With r2SCAN+rVV10, we obtain for the reaction SiH3(NSi2H6) → SiH2(NSi2H6)* + H* at a full inhibitor layer of butanethiol (bound by BuSH → C4H9S* + ½ H2; 5.6 per nm²), less one molecule per cell, on clean TiN(100) surface (in-plane cell area 1.78 nm²) (remark: not checked against measurements; its electronic state is in doubt; the reference layer relaxed to a lower form) an activation barrier (from the adsorbed state) of 1.56 eV. With transition-state theory on optB88-vdW//r2SCAN+rVV10, we obtain for the reaction Si2Cl6 → Si(SiCl3)Cl2* + Cl* at a full inhibitor layer of butanethiol (bound by BuSH → C4H9S* + ½ H2; 6.1 per nm²) on clean (110) surface of tungsten (surface cell area 1.48 nm², p = 10 Pa) (remark: not checked against measurements; from a constrained structure, not a true saddle; the final products' energy is unknown; the inhibitors move aside, over an unknown barrier; with estimated vibrations) a log10 of the net rate per site in s⁻¹, ignoring competing reactions (250 °C) of -28.3, a log10 of the net rate per site in s⁻¹, ignoring competing reactions (400 °C) of -22.2 and a log10 of the net rate per site in s⁻¹, ignoring competing reactions (550 °C) of -18.2. With transition-state theory on rev-vdW-DF2//r2SCAN+rVV10, we obtain for the reaction [C4H9S]* + LaCp3 → C5H5* + [C4H9S]La(C5H5)2* (LaCp3 = tris(cyclopentadienyl)lanthanum) at a full inhibitor layer of butanethiol (bound by BuSH + OH* → C4H9S* + H2O; 3.3 per nm²) on non-crystalline HfO2 with 6.7 surface OH groups per square nanometer (surface cell area 1.19 nm², p = 10 Pa) (remark: not checked against measurements; an unconfirmed saddle; in the adsorbed product the ligand only bridges to the surface; one patch of a glass that a learned potential made; with estimated vibrations) a log10 of the reverse rate constant in s⁻¹ (250 °C) of 7.6. With transition-state theory on HSE06-D3(BJ)//r2SCAN+rVV10, we obtain for the reaction Ru(chd)(CO)2* + H2 → Ru(chd)(CO)2(H2) (which leaves the surface) on amorphous Al2O3 with 7.2 OH per nm², carrying the product of Ru(chd)(CO)3 → Ru(chd)(CO)2* + CO (1.11 nm² cell, gas at 10 Pa) (remark: not checked against measurements; one patch of a glass that a learned potential made; the saddle may be that of another motion; the slab has a lower form) a log10 of the net rate per site in s⁻¹, ignoring competing reactions (150 °C) of -3.6, a log10 of the net rate per site in s⁻¹, ignoring competing reactions (250 °C) of -2.1, a log10 of the net rate per site in s⁻¹, ignoring competing reactions (350 °C) of -1.1 and a log10 of the net rate per site in s⁻¹, ignoring competing reactions (450 °C) of -0.3. Calculations on the reaction O-[C3H9Si]* + Y(MeCp)3 → O-Y(MeCp)2* + [C3H9Si]MeCp (Y(MeCp)3 = tris(methylcyclopentadienyl)yttrium) at a full inhibitor layer of (dimethylamino)trimethylsilane (bound by SiMe3(NMe2) + H* → SiC3H9* + C2H7N; 2.8 per nm²) on non-crystalline SiO2 with 4.1 surface OH groups per square nanometer (in-plane cell area 1.45 nm²) with r2SCAN+rVV10 (remark: one patch of a glass that a learned potential made; the slab has a lower form) yield a reacting Si-C distance at the transition state of 2.22 Å, a reacting Y-O distance at the transition state of 2.51 Å, a reacting Si-O distance at the transition state of 1.99 Å, a reacting Y-C distance at the transition state (shortest of 5) of 2.65 Å and a reacting Y-C distance at the transition state (longest of 5) of 3.25 Å. Calculations on H2 adsorbed on wurtzite CoO(0001) with 5.7 bridging OH per nm² (a model of cobalt's native oxide), carrying the product of Ru(dmbd)(CO)3 → Ru(dmbd)(CO)2* + CO (surface cell area 1.40 nm², p = 10 Pa) with transition-state theory on r2SCAN+rVV10 (remark: not checked against measurements) yield a log10 of the equilibrium fractional coverage by the intact molecule, ignoring reactions (250 °C) of -7.6. Calculations on the reaction [C6H5N]H* + Hf(NMe2)4 → [C6H5N]Hf(NMe2)3* + HNMe2 (Hf(NMe2)4 = tetrakis(dimethylamido)hafnium) at a full inhibitor layer of aniline (bound by aniline → C6H6N* + ½ H2; 3.4 per nm²) on bare W-terminated WC(0001) (surface cell area 0.88 nm², p = 10 Pa) with transition-state theory on r2SCAN+rVV10 (remark: not checked against measurements; crowded by its periodic images; the layer has a lower form; with estimated vibrations) yield a Arrhenius activation energy of the reaction from the adsorbed state (250 °C) of 0.32 eV, a log10 of the prefactor of the reaction from the adsorbed state in s⁻¹ (250 °C) of 8.3 and a log10 of the rate constant of the reaction from the adsorbed state in s⁻¹ (250 °C) of 5.3. With optB88-vdW//r2SCAN+rVV10, we obtain for the reaction [C6H5S]* + Ru(tmm)(CO)3 → [C6H5S]Ru(tmm)(CO)2* + CO (Ru(tmm)(CO)3 = tricarbonyl(trimethylenemethane)ruthenium) at a full inhibitor layer of benzenethiol (bound by PhSH → C6H5S* + ½ H2; 1.9 per nm²) on clean (0001) surface of ruthenium (in-plane cell area 1.57 nm²) (remark: not checked against measurements) a reaction energy (from the separated reactants to the adsorbed products) of -1.30 eV and a reaction energy (from the separated reactants to the separated products) of 0.29 eV. With transition-state theory on rev-vdW-DF2//r2SCAN+rVV10, we obtain for the reaction Ru(EtCp)2 → C14H17Ru* + H* (by C-H scission; Ru(EtCp)2 = bis(ethylcyclopentadienyl)ruthenium) at a full inhibitor layer of butylsilane (bound by SiH3(nBu) → SiC4H11* + ½ H2; 6.1 per nm²), less one molecule per cell, on clean (111) surface of copper (surface cell area 1.48 nm², p = 10 Pa) (remark: not checked against measurements; an unconfirmed saddle; with estimated vibrations) a Arrhenius activation energy of the reaction from the adsorbed state (250 °C) of 2.82 eV, a log10 of the rate constant of the reaction from the adsorbed state in s⁻¹ (250 °C) of -13.3 and a log10 of the reaction probability per collision (250 °C) of -25.4. Calculations on tetrakis(dimethylamido)zirconium adsorbed on a full inhibitor layer of aniline (bound by aniline + OH* → C6H6N* + H2O; 2.3 per nm²), less one molecule per cell, on hydroxylated m-ZrO2(-111) with 4.5 × 10¹⁴ bridging OH/cm² (surface cell area 1.33 nm², p = 10 Pa) with transition-state theory on optB88-vdW//r2SCAN+rVV10 (remark: not checked against measurements; with estimated vibrations) yield a log10 of the equilibrium fractional coverage by the intact molecule, ignoring reactions (250 °C) of -2.0. Calculations on the reaction [C4H9S]* + MoO2Cl2 → Cl* + [C4H9S]MoO2Cl at a full inhibitor layer of butanethiol (bound by BuSH → C4H9S* + ½ H2; 5.7 per nm²) on clean (111) surface of iridium (surface cell area 1.59 nm², p = 10 Pa) with transition-state theory on optB88-vdW//r2SCAN+rVV10 (remark: not checked against measurements; from a constrained structure, not a true saddle; the top may be a constrained point on the way into the layer; with estimated vibrations) yield a log10 of the net rate per site in s⁻¹, ignoring competing reactions (250 °C) of -19.7, a log10 of the net rate per site in s⁻¹, ignoring competing reactions (400 °C) of -15.4 and a log10 of the net rate per site in s⁻¹, ignoring competing reactions (550 °C) of -12.6. Calculations on the reaction Ru(EtCp)2 → C14H17Ru* + H* (by C-H scission; Ru(EtCp)2 = bis(ethylcyclopentadienyl)ruthenium) at a full inhibitor layer of butylphosphonic acid (bound by BuPO3H2 → PC4H10O3* + ½ H2; 5.4 per nm²), less one molecule per cell, on clean (0001) surface of cobalt (in-plane cell area 1.47 nm²) with optB88-vdW//r2SCAN+rVV10 (remark: not checked against measurements) yield a transition-state energy (relative to the separated reactants) of 1.40 eV, an activation barrier (from the adsorbed state) of 2.37 eV, a shift of the transition-state energy by the inhibitor (inhibited less uninhibited surface, each at its best site) of 1.85 eV and a reaction energy (from the separated reactants to the adsorbed products) of 1.04 eV. Calculations on the reaction N-H* + Ru(EtCp)2 → N-Ru(EtCp)* + EtCpH (Ru(EtCp)2 = bis(ethylcyclopentadienyl)ruthenium) at a full inhibitor layer of (3-aminopropyl)triethoxysilane (bound by APTES → SiC9H22NO3* + H*; 1.7 per nm²) on amorphous Si3N4 with 4.3 NH2 and 4.3 NH per nm² (1.16 nm² cell, gas at 10 Pa) with transition-state theory on optB88-vdW//r2SCAN+rVV10 (remark: not checked against measurements; its edge-sharing tetrahedra may be unusually reactive; one patch of a glass that a learned potential made; the reference layer relaxed to a lower form; the separated products may be too high; the slab has a lower form; with estimated vibrations) yield a log10 of the rate constant of desorption of the gaseous product in s⁻¹ (250 °C) of 12.1. Calculations on HfCl4 adsorbed on a full inhibitor layer of butylphosphonic acid (bound by BuPO3H2 + OH* → PC4H10O3* + H2O; 1.4 per nm²), less one molecule per cell, on amorphous WO3 with 4.1 OH/nm² (model of the native oxide on W) (in-plane cell area 1.46 nm²) with r2SCAN+rVV10 (remark: one patch of a glass that a learned potential made) yield a shortest distance from the molecule's Cl to an inhibitor's H of 2.40 Å, a shortest distance from the molecule's Hf to an inhibitor's O of 2.44 Å, a shortest distance from the molecule's Hf to the surface's O of 2.18 Å, a height of the precursor's Hf above the undisturbed layer's top heavy atom of -0.3 Å and a net Bader charge of the adsorbed molecule of -0.04 e. Calculations on the reaction Ru(chd)(CO)2* + H2 → RuH(chd)(CO)2* + H* (with that H on an atom that held the fragment) on amorphous MoO3 with 4.1 OH per nm² (a model of molybdenum's native oxide), carrying the product of Ru(chd)(CO)3 → Ru(chd)(CO)2* + CO (surface cell area 1.46 nm², p = 10 Pa) with transition-state theory on rev-vdW-DF2//r2SCAN+rVV10 (remark: not checked against measurements; a spin crossing wasn't calculated; one patch of a glass that a learned potential made; the precursor's own reaction is doubtful) yield a Arrhenius activation energy of the reaction from the adsorbed state (250 °C) of 0.89 eV, a log10 of the rate constant of the reaction from the adsorbed state in s⁻¹ (250 °C) of 3.2, a log10 of the reverse rate constant in s⁻¹ (250 °C) of 2.0 and a log10 of the forward rate per site in s⁻¹, ignoring the reverse reaction (250 °C) of -5.8. With transition-state theory on HSE06-D3(BJ)//r2SCAN+rVV10, we obtain for the reaction Ru(PhEt)(Et-chd) → Ru(PhEt)* + Et-chd (Ru(PhEt)(Et-chd) = (1-ethyl-1,4-cyclohexadiene)(ethylbenzene)ruthenium) on amorphous Si2N2O with 1.7 NH2, 3.4 OH and 3.4 NH per nm² (1.18 nm² cell, gas at 10 Pa) (remark: r2SCAN+rVV10 missed its lab check on sticking probabilities; a lower path may exist; an upper limit; from a constrained structure, not a true saddle; its edge-sharing tetrahedra may be unusually reactive; one patch of a glass that a learned potential made; the slab has a lower form; with estimated vibrations) a log10 of the net rate per site in s⁻¹, ignoring competing reactions (150 °C) of -20.1, a log10 of the net rate per site in s⁻¹, ignoring competing reactions (250 °C) of -16.6, a log10 of the net rate per site in s⁻¹, ignoring competing reactions (350 °C) of -14.3 and a log10 of the net rate per site in s⁻¹, ignoring competing reactions (450 °C) of -12.6. With RPBE//r2SCAN+rVV10, we obtain for the reaction Hf(NMe2)4 → Hf(NMe2)3* + NMe2* (Hf(NMe2)4 = tetrakis(dimethylamido)hafnium) on bare tetragonal W2N(001) (β-Mo2N structure type) (in-plane cell area 1.46 nm²) (remark: not checked against measurements; its electronic state is in doubt; the slab has a lower form) a reaction energy (from the separated reactants to the adsorbed products) of -0.39 eV. With transition-state theory on ωB97M-V//r2SCAN+rVV10, we obtain for Si3H8 adsorbed on Si0.5Ge0.5(100)-(2×1), with one H on each dimer atom (1.22 nm² cell, gas at 10 Pa) (remark: not checked against measurements; one random arrangement of the alloy) a log10 of the equilibrium fractional coverage by the intact molecule, ignoring reactions (250 °C) of -7.5. With ωB97M-V//r2SCAN+rVV10, we obtain for the reaction Ru(dmbd)(CO)3 → RuC9H10O3* (in which the surface's O-H bond parts; Ru(dmbd)(CO)3 = tricarbonyl(2,3-dimethylbutadiene)ruthenium) on OH-terminated hexagonal La2O3(0001) at a coverage of 10.0 OH nm⁻² (in-plane cell area 1.20 nm²) (remark: r2SCAN+rVV10 missed its lab check on barriers; the slab has a lower form; the surface has many forms, and lower ones may exist) an activation barrier (from the adsorbed state) of 0.76 eV and a transition-state energy (relative to the separated reactants) of -0.10 eV. With optB88-vdW//r2SCAN+rVV10, we obtain for the reaction C11H19O2* + H2 → Hthd + H* at a full inhibitor layer of 2,2,6,6-tetramethyl-3,5-heptanedione (enol) (bound by Hthd → C11H19O2* + ½ H2; 1.3 per nm²) on bare Mo(110) (1.54 nm² cell) (remark: r2SCAN+rVV10 missed its lab check on layers' densities and losses; a higher saddle may lie on the way) a transition-state energy (relative to the separated reactants) of 0.84 eV and a largest barrier from a minimum on the path itself of 1.43 eV. With rev-vdW-DF2//r2SCAN+rVV10, we obtain for the reaction [C4H9S]* + MoCl5 → Cl* + [C4H9S]MoCl4 at a full inhibitor layer of butanethiol (bound by BuSH → C4H9S* + ½ H2; 6.5 per nm²) on clean NiAl(110) surface (in-plane cell area 0.92 nm²) (remark: not checked against measurements; an inhibitor lifts off the surface, over an unknown barrier; from a constrained structure, not a true saddle; includes a rearrangement of the surface; the top is only an upper limit; the top may be a constrained point on the way into the layer) a transition-state energy (relative to the separated reactants) of 1.27 eV.